We ran HSE06 hybrid DFT on monoclinic InGaAl₂N₄ (C2/m) (at 4 GPa) and found that its calculated smallest direct gap is 3.699 eV.
When orthorhombic trifluorosilane (Cmc2₁) (at 3 GPa) is calculated with rVV10, the volume is 11.6 Å³/atom.
We ran TASK on InB3As2Sb2 (R3m) and found that its density of states within about 0.2 eV of the Fermi level is 0.022 states/eV per atom.
We ran r2SCANh on Sr2OIBr (Ima2) (-1.5% biaxial strain in the (100) plane) and found that its calculated smallest direct gap is 4.895 eV, its energy relative to the unstrained cell is 1.951 meV/atom and its mean in-plane stress, positive in tension is -0.738 GPa.
When cubic Rb₂NaAlH₆ (Fm3̄m) is calculated with PBEsol+D3(BJ) (remark: doubtful: it includes the strain energy of another functional's geometry), the formation energy is -0.34 eV/atom.
When Al3GaTe6 (P1) is calculated with r2SCAN meta-GGA, the bulk modulus is 26 GPa.
When rhombohedral BeZn₃STe₃ (R3m) is calculated with PET-OMat-S (machine-learned potential), the volume is 25.3 Å³/atom.
When cubic La₂Rh₆BC (Fm3̄m) is calculated with MS1, the formation energy is -0.48 eV/atom.
When In2CdF4 (I4/mmm) is calculated with DFT-LDA (remark: doubtful), the static dielectric constant is 19.9.
We ran PET-OMat-S (machine-learned potential) on hexagonal ZnAu₂Al (P6₃/mmc) and found that its shear modulus (Hill average) is 23.15 GPa, its Young's modulus (Hill average) is 64.83 GPa, its elastic constant C11 is 163.0 GPa, its elastic constant C12 is 85.06 GPa, its elastic constant C13 is 90.63 GPa and its elastic constant C33 is 123.8 GPa.
We ran HSE06 hybrid DFT on rhombohedral perovskite lanthanum aluminate (-1.6% uniaxial strain along [0001]) and found that its calculated band gap is 5.34 eV. In experiments on unstrained LaAlO3 (perovskite, R-3c), the band gap is 5.6 eV.
We ran optPBE-vdW on CaPdAg (Imma) and found that its density of states within about 0.2 eV of the Fermi level is 0.335 states/eV per atom.
We ran r2SCAN meta-GGA on Y2BiTe (R-3m) (remark: without LO-TO splitting) and found that its highest zone-center phonon is 161 cm-1.
When MnIr3 (P4/mmm) (+0.75% biaxial strain in the (110) plane) is calculated with r2SCAN meta-GGA (remark: not the ground state), the density of states within about 0.4 eV of the Fermi level is 0.942 states/eV per atom, the highest zone-centre vibration of the computed cell is 238.2 cm⁻¹, the largest spin moment on one atom is 3.510 μB, the energy relative to the unstrained cell is 2.907 meV/atom and the mean in-plane stress, positive in tension is 4.409 GPa.
We ran r2SCAN meta-GGA on Al2S3 (Imm2) and found that its volume is 21.8 Å³/atom.
When orthorhombic ordered Ba₀.₅Ca₀.₅F₂ (Cmcm) is calculated with RS-DDH, the calculated smallest direct gap is 10.77 eV.